According to OFR2, a substitutional vanadium impurity at the niobium site (site 1 of 4) in Nb6WIr [Amm2] (sublattice concentration 1/24) (remark: doubtful: it includes the strain energy of another functional's geometry) has a substitution energy of 0.17 eV.
According to r²SCAN, Ga substituting for Zn (9-fold site) in LaRh2Zn5 [Immm] (1 in 20) has a substitution energy of -0.41 eV.
According to r²SCAN, a substitutional arsenic impurity at the selenium site in Zn3S2Se [P3m1] (sublattice concentration 1/4) has a substitution energy of 2.05 eV.
According to PET-OMat-S (machine-learned potential), a substitutional gold impurity at the palladium site (site 3 of 3) in La2Pd4InSi3 [P-4m2] (sublattice concentration 1/16) has a substitution energy of 0.37 eV.